Calculated properties

Calculations on a surface Al atom (bonded to 8 Al, and to Co of the adsorbate; 0.2 Å above the adsorbate-free surface's top heavy atom; one of 2 alike) beside the adsorbed product of the step CCTBA → CO* + C11H10Co2O5* (CCTBA dissociates at its Co-C bond) on bare Al(111) surface (coverage = 0.91/nm2) with r2SCAN on r2SCAN+rVV10 geometries (remark: the product may have lower forms) yield an initial-state Bader charge of Al (no core hole) of 0.41 e and a q_Bader(Al) with the core hole (hole charge included) of -0.98 e.